DFT results

Task: estimate the r2SCAN+rVV10 result for a neutral Te atom on Si's site in H-terminated Si(001)-(2×1) under −1.5% biaxial strain (periodic surface cell, 2.29 nm²).
Answer: mean Te–host bond length ⟨d⟩ at a site in the outermost atomic layer 2.69 Å, d_mean of the Te–host bonds, Te in the 2nd atomic layer 2.69 Å, mean Te–host bond length in the third atomic layer (between the dimer rows) 2.68 Å, mean Te–host bond length at a layer-4 site between the dimer rows 2.69 Å, mean Te–host bond length in the fourth atomic layer (under a dimer row) 2.62 Å and mean distance from tellurium in the sixth atomic layer to its bonded host neighbours 2.65 Å

Q: What does r2SCAN+rVV10 give for the reaction MoOCl4 → MoOCl3* + Cl* (dissociative adsorption) on bare Pt(111) facet (periodic surface cell, 1.07 nm²) (remark: not checked against measurements; its electronic state is in doubt)?
A: The ΔE_ads before reaction (negative if bound) is -2.57 eV.

Q: What does r2SCAN molecular dynamics give for one impact of a neutral 50 eV Ar atom on Cl-covered monoclinic HfO2(-111) with 2.3 terminal (on-top) and 6.9 bridging Cl per nm² (incident along the normal, aimed at a point 0.1 Å from the highest Hf atom, on a line that passes 0.10 Å from Hf at the top and 1.27 Å from O 1.5 Å below the top, slab at 0 K, depths below the host's highest atom, negative above it) (remark: one trajectory, not a mean)?
A: The PE gain (t = 26 fs) is 39.32 eV, the PE gain (t = 33.8 fs) is 7.03 eV, the PE gain (t = 40.7 fs) is 6.49 eV, the PE gain (t = 47.4 fs) is 8.18 eV, the PE gain (t = 60.6 fs) is 10.08 eV and the PE gain (t = 67.1 fs) is 13.15 eV.

Q: What does r2SCAN with semicore states give for an O atom (bonded to 1 In and 3 Zn at 2.00 to 2.20 Å) in amorphous In-Zn oxide (In:Zn = 1:1) (defect-free, quenched sample 5) (remark: such values missed their lab check; a learned potential made the glass)?
A: The NQCC C_Q for ¹⁷O is -3.11 MHz.

Task: estimate the HSE06-D3(BJ)//r2SCAN+rVV10 result for the reaction InCl3(N2H4)* + N2H4(g) → InCl3(N2H4)2* at a top In atom (originally bonded to 5 O) on In2O3 (bixbyite), (111) surface, no adsorbates (1.78 nm^2 surface supercell) (remark: not checked against measurements; a state may be metastable).
Answer: ΔE_uptake of the ligand -1.55 eV

Q: What does r2SCAN meta-GGA give for iridium at the indium position (Ir(In)) in InP (lowest formation energy configuration for each q)?
A: The lowest of the three principal elastic dipole components, charge +1, Fermi level pinned to the VBM (positive = lattice dilation) is -8.3 eV, the P_2 (principal elastic dipole components ordered P_1 ≤ P_2 ≤ P_3, positive = expansive), q = +1, E_F = E_VBM is -7.9 eV and the largest principal value of the elastic dipole tensor in charge state +1 with the Fermi level at the VBM (positive for lattice expansion) is -2.9 eV.

Q: What does a collision-limit estimate on PBE0-D3(BJ) give for the gas-phase reaction W(CO)5(NCMe) → W(CO)4(NCMe) + CO (NCMe: acetonitrile) (remark: not checked against measurements)?
A: The log10 of an upper bound on the high-pressure rate constant in s⁻¹ at 200 °C is -2.0, the log10 of an upper bound on the high-pressure rate constant in s⁻¹ at 300 °C is 1.6 and the log10 of an upper bound on the high-pressure rate constant in s⁻¹ at 400 °C is 4.1.

Task: estimate the rev-vdW-DF2 result for an ordered monolayer of the phosphonic acid C11H25O4P (R-PO(OH)2 → RPO3H* + ½ H2, R = 11-hydroxyundecyl) on bare (111)-oriented aluminum surface (surface density 3.63 molecules per nm², 1 in each cell) (remark: this kind of calculation missed its lab check; such tilts were far too large).
Answer: inclination of the molecular tails to the surface normal 51 °

Q: What does RPBE//rev-vdW-DF2 give for CH3CH2OH* dissociation to CH3CH2O* and H* on the Rh(111) surface at a Cp precoverage of 1.9 nm⁻² (cell cross-section 1.57 nm^2) (remark: not checked against measurements)?
A: The reaction energy for separately adsorbed reactants and products is 0.07 eV.

Task: estimate the PBE0-D3(BJ)//ωB97X-D3(BJ) result for the gas-phase reaction of RhCl(PF3) with HBr giving the oxidative-addition product RhHBrCl(PF3) (remark: the same calculation in ωB97M-V missed its lab check on transition metals' reaction enthalpies).
Answer: ΔH_r(T = 298 K) -142.0 kJ mol⁻¹

Q: What does r2SCAN+rVV10 give for Ga-doped rutile TiO2 with 2 Ga replacing Ti and 1 O vacancy per 8 formula units ((110) film with in-plane lattice fixed to MoO2, most favorable arrangement found, P1 symmetry, a ≤ b in the ideal rutile frame) (remark: not checked against measurements; for one orientation of the dopants; the film keeps a shear from its dopants' order)?
A: The a-axis lattice constant is 4.755 Å, the b is 4.766 Å and the c-axis lattice constant is 2.781 Å.

Task: estimate the HSE06 on r2SCAN geometries result for a Ga atom (bonded to 4 O; 3.87 Å from the defect) at an O vacancy holding one H (charge +1; as H on metal; the missing O was bonded to 1 Ga and 2 Zn; nearest metals Zn at 1.7 Å, Zn at 1.9 Å, Ga at 2.4 Å, Zn at 2.8 Å and Zn at 2.8 Å) in a-GaZnO (Ga:Zn = 1:5) (remark: such values missed their lab check; a learned potential made the glass).
Answer: NQCC C_Q for Ga-71 7.4 MHz

Q: What does PBEsol on r2SCAN geometries give for vacancy-assisted iridium migration in NZr (Fm-3m, no. 225) (on the N sublattice, in a pair with one N vacancy) (remark: not checked against measurements; activation energies built on it missed their lab check)?
A: The 3D migration barrier is 3.49 eV and the E_saddle,max (solute hops) − E_min (solute–vacancy pair) is 2.57 eV.

Q: What does HSE06 on r2SCAN geometries give for an In atom (neighbours O at 2.14, 2.15, 2.18, 2.25 and 2.31 Å; nearest metal Ga at 3.13 Å; 2.06 Å from the defect) at an O vacancy with one H 2.1 Å away (charge 0; as H on metal; the missing O was bonded to 2 In and 1 Zn; the metals nearest to the vacant site are In at 2.1 Å, In at 2.1 Å, Zn at 2.4 Å, Zn at 3.6 Å and Zn at 3.6 Å) in a-InGaZnO4 (low density, 5.53 g/cc) (remark: not checked against measurements; a learned potential made the glass; the structure isn't a minimum in HSE06; it may ionize in a larger cell; this method's Ga and In couplings were 30 to 70% too small in two measured radicals; the isotropic part lacks core polarization; this form is never the stable one in HSE06)?
A: The isotropic hyperfine parameter a for In-115 is 1444 MHz, the ¹¹⁵In HFCC (smallest-magnitude principal component) is 1406 MHz, the second-strongest principal hyperfine coupling to the indium-115 nucleus is 1408 MHz and the strongest principal hyperfine coupling to the indium-115 nucleus is 1517 MHz.

Q: What does HSE06 hybrid DFT give for unsaturated Si bond on an Si atom bonded to one Ge, one O and one Si near the interface of HfO2/SiO2 on Si0.5Ge0.5(001) with the in-plane lattice constant of Si (0.7 Å into the Si0.5Ge0.5 from interface 1, the upper (001) face of Si0.5Ge0.5 against SiO2, total charge +1, reaction: Si-H → bare Si + H in a nearby bond) (remark: one path at one site in one model; this method missed its lab check)?
A: The TS energy w.r.t. neutral passivated site + h⁺ at E_VBM(Si0.5Ge0.5) is 2.99 eV and the ΔE_FS vs. neutral passivated site and a hole at the Si0.5Ge0.5 valence band maximum is 2.18 eV.

Q: What does PBEsol ΔSCF on r2SCAN+rVV10 geometries give for a C atom (bonded to H and 2 C, and to Ru of the surface; one of 2 alike) of intact adsorbed Pt(MeCp)Me3 on 0.25 ML O(hcp)/Ru(0001)-(2×2) (coverage 0.99 × 10¹⁴ cm⁻²) (remark: its lab check passed, but had no case like this; partly dissociated, with a bond stretched by over 18%)?
A: The BE(C 1s) relative to the Fermi edge with single-line experimental calibration is 283.54 eV.